Calculated properties

optB86b-vdW predicts that a bilayer of GaSe-type Ga2SSe (S-Ga-Ga-Se from the bottom) on GaSe-type Ga2SSe (Se-Ga-Ga-S from the bottom) midway between AbbA BaaB and AbbA CbbC stacking (sites labeled bottom to top, uppercase for anions and lowercase for cations) (remark: not checked against measurements; sensitive to the choice of valence shells) has a ΔE w.r.t. AbbA BaaB stacking of 13.51 meV per unit cell and a distance from the top atomic plane of the lower layer to the bottom atomic plane of the upper layer of 3.213 Å.
r2SCAN+rVV10 predicts that a bilayer of GaSe-type In2SSe (Se-In-In-S from the bottom) on GaSe-type In2SSe (S-In-In-Se from the bottom) with its upper layer shifted 5/12 of the cell's long diagonal from AbbA AccA stacking (sites lettered from the bottom, anions in capitals, AbbA BaaB is at 1/3) (remark: not checked against measurements) has a ΔE w.r.t. AbbA BaaB stacking of 9.29 meV per unit cell and a distance from the top atomic plane of the lower layer to the bottom atomic plane of the upper layer of 3.239 Å.
r2SCAN+rVV10 gives a bilayer of GaSe-type GaInS2 (S-In-Ga-S from the bottom) on GaSe-type GaInS2 (S-Ga-In-S from the bottom) in AbbA AccA stacking (sites labeled bottom to top, uppercase for anions and lowercase for cations) (remark: not checked against measurements) a ΔE w.r.t. AbbA BaaB stacking of 69.45 meV per unit cell and a distance from the top atomic plane of the lower layer to the bottom atomic plane of the upper layer of 3.717 Å.
optB86b-vdW gives an antiparallel bilayer of GaSe-type InS midway between AbbA BaaB and AbbA CbbC stacking (sites labeled bottom to top, uppercase for anions and lowercase for cations) (remark: not checked against measurements) a ΔE w.r.t. AbbA BaaB stacking of 17.89 meV per unit cell and a distance from the top atomic plane of the lower layer to the bottom atomic plane of the upper layer of 3.080 Å.
optB86b-vdW gives a bilayer of GaSe-type GaInSe2 (Se-In-Ga-Se from the bottom) on GaSe-type GaInSe2 (Se-Ga-In-Se from the bottom) midway between AbbA BaaB and AbbA CbbC stacking (sites labeled bottom to top, uppercase for anions and lowercase for cations) (remark: not checked against measurements; sensitive to the choice of valence shells) a ΔE w.r.t. AbbA BaaB stacking of 15.07 meV per unit cell and a distance from the top atomic plane of the lower layer to the bottom atomic plane of the upper layer of 3.204 Å.
DFT (LDA) predicts that two GaSe-type InTe layers stacked antiparallel in the AbbA CbbC sequence (sites labeled bottom to top, uppercase for anions and lowercase for cations) (remark: not checked against measurements) has a ΔE w.r.t. AbbA BaaB stacking of -12.61 meV per unit cell, a distance from the top atomic plane of the lower layer to the bottom atomic plane of the upper layer of 2.980 Å, an interlayer shear phonon frequency with the layers treated as rigid of 16.0 1/cm and a rigid-layer compressional mode frequency of 20.7 1/cm.